Calculated properties

Pb₅Sn₂Se₂Te₅ in No. 8, substitutional Na on the Pb site (site 5 of 5), 1 in 15 by PET-OMat-S (machine-learned potential) => substitution energy -0.87 eV
potassium tetrafluoropalladate(II) (K₂PdF₄) in No. 123, substitutional O on the F site, 1 in 16 by DFT-HSE06 => substitution energy 3.03 eV
trititanium aluminide (Ti₃Al) in No. 223, substitutional Cd on the Al site, 1 in 8 by DFT-r2SCAN => substitution energy 0.86 eV
moganite (SiO2) in C2/c, Li substituting for Si (site 2 of 2), 1 in 18 by PET-OMat-S+D3(BJ) (machine-learned potential) => substitution energy 10.27 eV
La2FeSnO6 in R-3, Zr substituting for La, 1 in 6 by WC (remark: not the ground state; doubtful: it includes the strain energy of another functional's geometry) => substitution energy 0.25 eV
VMoSb₄ in No. 8, substitutional W on the Mo site, 1 in 6 by DFT-HSE06 => substitution energy 0.72 eV
PtNiCuAl3 in P3m1, Ag substituting for Cu, 1 in 6 by DFT-r2SCAN => substitution energy 0.81 eV
ZrMoAl₆ in No. 123, substitutional Y on the Zr site, 1 in 4 by r2SCAN-L => substitution energy 1.06 eV
CaZnF₅ in No. 15, substitutional Hg on the Zn site, 1 in 4 by DFT-PBEsol => substitution energy 2.15 eV
MgAu₆Ge in No. 123, substitutional As on the Ge site, 1 in 4 by r2SCAN+SOC => substitution energy 0.02 eV
La₄Ir₃Ga in No. 25, substitutional Pt on the Ir site (site 2 of 3), 1 in 12 by DFT-HSE06 => substitution energy -1.12 eV
D022 titanium trialuminide, substitutional Cu on the Al site (site 1 of 2), 1 in 27 by DFT-r2SCAN => substitution energy 1.14 eV